Computed values

1. P42/nmc tetragonal Hf$_{0.5}$Zr$_{0.5}$O$_{2}$:N (3.12% of anion sites) with charge-compensating V_O (1.56% of O sites), Hf$_{16}$Zr$_{16}$O$_{61}$N$_{2}$ SQS supercell, one configuration, matched to the polar phase's (111) plane at +2% biaxial strain, own lowest-energy orientation: DFT-LDA (remark: not checked against measurements; the tetragonal cell is distorted, and is tetragonal only on average) shortest edge of the pseudocubic cell 5.057 Å, middle edge of the pseudocubic cell 5.073 Å, longest edge of the pseudocubic cell 5.136 Å